First-principles data

[DD-PBE0 on HSE06 geometries] zinc-blende GaP (space group #216), Ga-site Zn complexed with a P vacancy, charge +1, spin 1/2, about C3v symmetry, nucleus: P with 4 Ga at 2.32 to 2.39 Å, 2.32 Å from the atom with the most spin, mean of 3 alike (remark: this charge is never the stable one; the isotropic part lacks core polarization): isotropic component of the phosphorus-31 hyperfine tensor = 6.78 MHz, ³¹P dipolar HFC A_dip (A∥ = A_iso + 2A_dip) = 7.80 MHz
[DFT-HSE06] zinc-blende InP (space group F-43m), Ga on P's site, charge 0, spin 1, about C3v symmetry, nucleus: P with 4 In at 2.56 to 2.57 Å, 4.18 Å from the atom with the most spin, mean of 6 alike (remark: the ground state is unsure; the isotropic part lacks core polarization): isotropic component of the phosphorus-31 hyperfine tensor = 35.3 MHz, ³¹P dipolar HFC A_dip (A∥ = A_iso + 2A_dip) = 12.3 MHz